Simulation summary

According to HSE06, a H interstitial adjacent to substitutional Sb in silicon-I has an association energy (energy released on pairing) for Fermi energy at the valence band edge of -0.44 eV, an association energy (energy released on pairing) for Fermi energy at mid-gap of 0.59 eV, an association energy (energy released on pairing) for Fermi energy at the conduction band edge of 1.04 eV and an association energy (energy released on pairing) for neutral pair from neutral constituents of 1.54 eV.